Calculated properties

| Crystal | System | Method | Remark | Result |
|---|---|---|---|---|
| Ni-doped Σ7 (321)[$\bar{1}$11] symmetric tilt grain boundary in bcc W | 1 solute atom per 0.94 nm² | GGA-PBEsol | only its sign in r2SCAN was checked against measurements | Rice-Wang change in the work of separation per solute atom (negative if embrittling) (solute at its most stable site on either fracture surface) -0.21 eV |
| Zn at the Σ17 (410)[001] symmetric tilt grain boundary in fcc Cu | one solute atom per 0.79 nm² | GGA-PBEsol | only its sign in r2SCAN was checked against measurements | Rice-Wang change in the work of separation per solute atom (negative if embrittling) (solute at its most stable site on either fracture surface) -0.15 eV |
| θ-CuAl$_{2}$ with Ag substituted on Cu sites at the (101)[010] symmetric tilt grain boundary | 1 solute atom per 0.92 nm² | GGA-PBEsol | not checked against measurements; a lower structure of the clean boundary exists | Rice-Wang change in the work of separation per solute atom (negative if embrittling) (solute at its most stable site on either fracture surface) -0.52 eV |
| C54 TiSi$_{2}$ with S substituted on Si sites at the (113) twin boundary | boundary solute density of one atom per 0.72 nm², a, b and c assigned from shortest to longest axis | RPBE | not checked against measurements; the fracture surfaces are metastable | Rice-Wang change in the work of separation per solute atom (negative if embrittling) (solute at its most stable site on either fracture surface) -1.46 eV |
| boron impurity at the (10$\bar{1}$3)[1$\bar{2}$10] symmetric tilt boundary in hexagonal close-packed ruthenium | 1 solute atom per 0.67 nm² | RPBE | only its sign in r2SCAN was checked against measurements | Rice-Wang change in the work of separation per solute atom (negative if embrittling) (solute at its most stable site on either fracture surface) 0.19 eV |
| NiAl(110)/SiO$_{2}$(0001) coincidence interface (α-quartz, O-terminated), Cu on Al site | one solute per 1.74 nm² of interface, lattice-matched at 15:8 surface cells with a 30° twist, mismatch strain of 2.9% and 0.8% taken up by SiO$_{2}$ | RPBE | the same calculation in r2SCAN missed its lab check; an idealized interface, with no sites tried inside the SiO2; the partner has distorted; the conductor would break within itself first; the fracture surfaces are metastable; the bare oxygen-rich face may have a lower form | Rice-Wang change in the work of separation per solute atom (negative if embrittling) (solute on the NiAl fracture surface) -0.79 eV |
| Mn at the Σ3 (112)[1-10] symmetric tilt grain boundary in bcc Mo | one solute atom per 0.73 nm² | RPBE | only its sign in r2SCAN was checked against measurements | Rice-Wang change in the work of separation per solute atom (negative if embrittling) (solute at its most stable site on either fracture surface) -0.40 eV |
| Si occupying Ru sites at the coincidence-lattice interface of RuAl(110) against N-terminated TiN(111) | one solute per 1.64 nm² of interface, lattice-matched at 13:21 surface cells with a 11.3° twist, mismatch strain of 1.7% and -1.2% taken up by TiN | RPBE | the same calculation in r2SCAN missed its lab check; an idealized interface, with no sites tried inside the TiN | Rice-Wang change in the work of separation per solute atom (negative if embrittling) (solute on the TiN fracture surface) -0.32 eV |
| interfacial Al in the Rh(111)/Ti-TiN(111) coincidence interface (Ti-terminated TiN) | one solute per 1.00 nm² of interface, lattice-matched at 16:13 surface cells with a 13.9° twist, mismatch strain of -0.4% and -0.4% taken up by TiN | GGA-PBEsol | the same calculation in r2SCAN missed its lab check; an idealized interface, with no sites tried inside the TiN; the conductor would break within itself first | Rice-Wang change in the work of separation per solute atom (negative if embrittling) (solute on the Rh fracture surface) -0.36 eV |
| Cu substituting for Mo at the coincidence interface of tetragonal MoSi2(110) with Ti-terminated TiN(111) | one solute atom per 0.71 nm², matched at 4:9 surface cells, rotated by 0.1°, TiN strained by 0.9% and 0.6% | r²SCAN | this method missed its lab check; an idealized interface, with no sites tried inside the TiN; the conductor would break within itself first | Rice-Wang change in the work of separation per solute atom (negative if embrittling) (solute on the MoSi2 fracture surface) -0.74 eV; change in the work of separation per area (solute on the MoSi2 fracture surface) -0.17 J/m² |
| Al$_{3}$Sc (L12, Cu3Au structure type), Σ5 (210)[001] symmetric tilt GB, Zn on Al site | 1 solute atom per 1.12 nm² | RPBE | not checked against measurements | Rice-Wang change in the work of separation per solute atom (negative if embrittling) (solute at its most stable site on either fracture surface) 0.08 eV |
| substitutional P on Mo sites at the (114)[1$\bar{1}$0] symmetric tilt grain boundary of C11b-MoSi$_{2}$ | 1 solute atom per 0.81 nm² | RPBE | not checked against measurements; a lower, rearranged form isn't counted; the fracture surfaces are metastable | Rice-Wang change in the work of separation per solute atom (negative if embrittling) (solute at its most stable site on either fracture surface) -3.67 eV |
| tin at the coincidence interface joining the (111) face of copper to the tantalum-terminated (0001) face of trigonal Ta$_{2}$N | one solute per 0.72 nm² of interface, lattice-matched at 13:9 surface cells with a 13.9° twist, mismatch strain of -1.2% and -1.2% taken up by Ta$_{2}$N | r²SCAN | this method missed its lab check; an idealized interface, with no sites tried inside the Ta2N; the conductor would break within itself first | Rice-Wang change in the work of separation per solute atom (negative if embrittling) (solute on the Cu fracture surface) -1.25 eV; change in the work of separation per area (solute on the Cu fracture surface) -0.28 J/m² |
| Co at the metal/ceramic-type coincidence boundary joining Cu(111) to the Si-terminated (111) face of 3C-SiC | one solute per 0.72 nm² of interface, lattice-matched at 13:9 surface cells with a 13.9° twist, mismatch strain of -1.4% and -1.4% taken up by SiC | RPBE | the same calculation in r2SCAN missed its lab check; an idealized interface, with no sites tried inside the SiC; the conductor would break within itself first; includes a transfer of charge that parted faces wouldn't have | Rice-Wang change in the work of separation per solute atom (negative if embrittling) (solute on the SiC fracture surface) -0.02 eV |
| interstitial O at the coincidence interface of C54 TiSi2(001) with two sheets of graphene | one solute atom per 0.59 nm², matched at 1:4 surface cells, rotated by 0.1°, graphene strained by -2.8% and -3.4%, with a the shortest axis and c the longest | rev-vdW-DF2 | the same calculation in r2SCAN missed its lab check; an idealized interface, with no sites tried inside the graphene | Rice-Wang change in the work of separation per solute atom (negative if embrittling) (solute on the graphene fracture surface) 4.72 eV |
| F in an interstitial site at the commensurate Al$_{3}$Sc(111)/low-quartz SiO$_{2}$(0001) interface with O termination on the SiO$_{2}$ side | one solute per 0.87 nm² of interface, lattice-matched at 3:4 surface cells with a 30° twist, mismatch strain of 1.7% and 1.7% taken up by SiO$_{2}$ | RPBE | the same calculation in r2SCAN missed its lab check; an idealized interface, with no sites tried inside the SiO2; the partner has distorted; a lower structure may exist; the conductor would break within itself first; the fracture surfaces are metastable; the bare oxygen-rich face may have a lower form | Rice-Wang change in the work of separation per solute atom (negative if embrittling) (solute on the Al3Sc fracture surface) 0.13 eV |
| Cl substituting for Co at the coincidence interface of Si-terminated CoSi2(111) with Ta-terminated WC-type TaN(0001) | one solute per 0.86 nm² of interface, lattice-matched at 7:12 surface cells with a 10.9° twist, mismatch strain of -2.2% and -2.2% taken up by TaN | r²SCAN | this method missed its lab check; an idealized interface, with no sites tried inside the TaN; the conductor would break within itself first | Rice-Wang change in the work of separation per solute atom (negative if embrittling) (solute on the TaN fracture surface) -4.79 eV; change in the work of separation per area (solute on the TaN fracture surface) -0.90 J/m² |
| Cl substituting for Co at the coincidence interface of B20 CoSi(001) with Ta-terminated WC-type TaN(0001) | one solute per 1.54 nm² of interface, lattice-matched at 8:21 surface cells with a 0° twist, mismatch strain of -0.5% and -1.5% taken up by TaN | r²SCAN | this method missed its lab check; an idealized interface, with no sites tried inside the TaN; the host has moments that may be an artifact; the interface was relaxed in a higher electronic state; the conductor would break within itself first | Rice-Wang change in the work of separation per solute atom (negative if embrittling) (solute on the TaN fracture surface) -6.07 eV; change in the work of separation per area (solute on the TaN fracture surface) -0.63 J/m² |
| substitutional Cl at the Al site of the Σ5 (310)[001] symmetric tilt grain boundary in CsCl-type IrAl | Γ = 1/0.85 atoms/nm² | GGA-PBEsol | not checked against measurements | Rice-Wang change in the work of separation per solute atom (negative if embrittling) (solute left where the cleavage finds it) -2.50 eV |
| interstitial fluorine at the Σ3 (112)[1$\bar{1}$0] symmetric tilt GB in RuAl (CsCl structure type) | 1 solute atom per 0.87 nm² | r²SCAN | not checked against measurements; the host has moments that may be an artifact | Rice-Wang change in the work of separation per solute atom (negative if embrittling) (solute at its most stable site on either fracture surface) -3.82 eV; change in the work of separation per area (solute at its most stable site on either fracture surface) -0.70 J/m²; free-surface segregation energy from an interstitial site in bulk RuAl (negative if bound) (solute at its most stable site on either fracture surface) -5.22 eV |
| interfacial Zn in the Ru(0001)/Ti-TiN(111) coincidence interface (Ti-terminated TiN) | one solute per 1.01 nm² of interface, lattice-matched at 16:13 surface cells with a 13.9° twist, mismatch strain of 0.3% and 0.3% taken up by TiN | RPBE | the same calculation in r2SCAN missed its lab check; an idealized interface, with no sites tried inside the TiN; the conductor would break within itself first | Rice-Wang change in the work of separation per solute atom (negative if embrittling) (solute on the TiN fracture surface) -0.50 eV |
| P substituting for Co at the coincidence interface of Si-terminated CoSi2(111) with Si-terminated 3C-SiC(111) | one solute per 1.10 nm² of interface, lattice-matched at 9:13 surface cells with a 13.9° twist, mismatch strain of 1.5% and 1.5% taken up by SiC | r²SCAN | this method missed its lab check; an idealized interface, with no sites tried inside the SiC | Rice-Wang change in the work of separation per solute atom (negative if embrittling) (solute on the CoSi2 fracture surface) -1.48 eV; change in the work of separation per area (solute on the CoSi2 fracture surface) -0.22 J/m² |
| Si segregated at the Σ5 (210)[001] symmetric tilt grain boundary in fcc Ir | 1 solute atom per 0.83 nm² | RPBE | only its sign in r2SCAN was checked against measurements; the fracture surfaces are metastable | Rice-Wang change in the work of separation per solute atom (negative if embrittling) (solute at its most stable site on either fracture surface) -0.94 eV |
| Sn at the coincidence interface of Cu(111) with two sheets of graphene | one solute atom per 0.66 nm², matched at 12:13 surface cells, rotated by 16.1°, graphene strained by -1.5% and -1.5% | r2SCAN+rVV10 | the same calculation in r2SCAN missed its lab check; an idealized interface, with no sites tried inside the graphene | Rice-Wang change in the work of separation per solute atom (negative if embrittling) (solute on the Cu fracture surface) -0.34 eV; change in the work of separation per area (solute on the Cu fracture surface) -0.08 J/m² |
| interstitial H at the Σ3 (111)[1-10] symmetric tilt grain boundary in fluorite NiSi2 | 1 solute atom per 0.88 nm² | r²SCAN | not checked against measurements | Rice-Wang change in the work of separation per solute atom (negative if embrittling) (solute at its most stable site on either fracture surface) -0.53 eV; change in the work of separation per area (solute at its most stable site on either fracture surface) -0.10 J/m²; free-surface segregation energy from an interstitial site in bulk NiSi2 (negative if bound) (solute at its most stable site on either fracture surface) -2.12 eV |
| substitutional P on Si sites at the (110) twin boundary of MnP-type NiSi | 1 solute atom per 0.68 nm² | r²SCAN | not checked against measurements; the fracture surfaces are metastable | Rice-Wang change in the work of separation per solute atom (negative if embrittling) (solute at its most stable site on either fracture surface) -0.73 eV; change in the work of separation per area (solute at its most stable site on either fracture surface) -0.17 J/m²; free-surface segregation energy from a substitutional site in bulk NiSi (negative if bound) (solute at its most stable site on either fracture surface) -0.82 eV |
| interstitial N at the coincidence interface of C54 TiSi2(001) with bcc Ta(110) | one solute atom per 1.18 nm², matched at 6:15 surface cells, rotated by 10.7°, Ta strained by 1.6% and 0.2%, with a the shortest axis and c the longest | r²SCAN | this method missed its lab check; an idealized interface, with no sites tried inside the Ta; the conductor would break within itself first | Rice-Wang change in the work of separation per solute atom (negative if embrittling) (solute on the TiSi2 fracture surface) 0.77 eV; change in the work of separation per area (solute on the TiSi2 fracture surface) 0.10 J/m² |
| Cl substituting for Al at the coincidence interface of Al3Sc(111) with Ta-terminated WC-type TaN(0001) | one solute atom per 0.87 nm², matched at 1:4 surface cells, rotated by 0°, TaN strained by -1.6% and -1.6% | r²SCAN | this method missed its lab check; an idealized interface, with no sites tried inside the TaN; the host has moments that may be an artifact; the conductor would break within itself first | Rice-Wang change in the work of separation per solute atom (negative if embrittling) (solute on the Al3Sc fracture surface) -2.95 eV; change in the work of separation per area (solute on the Al3Sc fracture surface) -0.54 J/m² |
| B segregated at the Σ9 (221)[1$\bar{1}$0] symmetric tilt grain boundary in fcc Rh | 1 solute atom per 0.87 nm² | RPBE | only its sign in r2SCAN was checked against measurements | Rice-Wang change in the work of separation per solute atom (negative if embrittling) (solute at its most stable site on either fracture surface) 0.48 eV |
| oxygen at the coincidence-lattice interface of iridium (111) with the aluminum-terminated (0001) face of α-phase Al$_{2}$O$_{3}$ | one solute per 0.77 nm² of interface, lattice-matched at 3:1 surface cells with a 30° twist, mismatch strain of -1.1% and -1.1% taken up by Al$_{2}$O$_{3}$ | GGA-PBEsol | the same calculation in r2SCAN missed its lab check; an idealized interface, with no sites tried inside the Al2O3; the cell's two interfaces act on each other across the thin layer | Rice-Wang change in the work of separation per solute atom (negative if embrittling) (solute on the Al2O3 fracture surface) 0.60 eV |
| interfacial Si in the Cu(111)/Ti-TiN(111) coincidence interface (Ti-terminated TiN) | one solute per 0.66 nm² of interface, lattice-matched at 4:3 surface cells with a 30° twist, mismatch strain of -2.4% and -2.4% taken up by TiN | RPBE | the same calculation in r2SCAN missed its lab check; an idealized interface, with no sites tried inside the TiN; the conductor would break within itself first | Rice-Wang change in the work of separation per solute atom (negative if embrittling) (solute on the TiN fracture surface) 0.38 eV |
| Cl_Si substitutional defect at the coincidence-site interface of tetragonal-phase WSi$_{2}$(110) and Ti-terminated TiN(111) | one solute per 0.71 nm² of interface, lattice-matched at 4:9 surface cells with a 0.2° twist, mismatch strain of 1.2% and 0.4% taken up by TiN | GGA-PBEsol | the same calculation in r2SCAN missed its lab check; an idealized interface, with no sites tried inside the TiN; the conductor would break within itself first | Rice-Wang change in the work of separation per solute atom (negative if embrittling) (solute on the WSi2 fracture surface) -3.03 eV |